- NiO4Se (Cmcm, no. 63): HSE06 frequency of the most intense IR-active phonon with the HSE06 hybrid functional 785 cm⁻¹, maximum IR mode intensity calculated with HSE06 780 km/mol per formula unit, volume-normalized sum of all IR mode intensities calculated with HSE06 39.98 km/mol per Å³, HSE06 IR intensity ratio I_max/ΣI 27 %, highest Γ-point phonon frequency without LO–TO splitting (HSE06) 971 cm⁻¹